{"compound": "orthorhombic Cu2 Ge1 S2 Se1", "space_group": "Imm2, #44", "system": "-1% (001) biaxial strain", "method": "HSE06", "mean atomic volume [A^3/atom]": 19.5}
{"compound": "CsRbLi4As2", "space_group": "Pmm2", "method": "PBEsol+D3(BJ)", "formation energy per atom [eV/atom]": -0.68}
{"compound": "orthorhombic NaS3 (sodium hexasulfide)", "space_group": "Imm2, #44", "method": "PBEsol", "formation energy per atom [eV/atom]": -0.44}
{"compound": "rhombohedral Ag1 Cs3 K2 Sb2", "space_group": "R-3m, #166", "system": "-1.5% (0001) biaxial strain", "method": "PBEsol", "calculated bandgap energy [eV]": 1.18}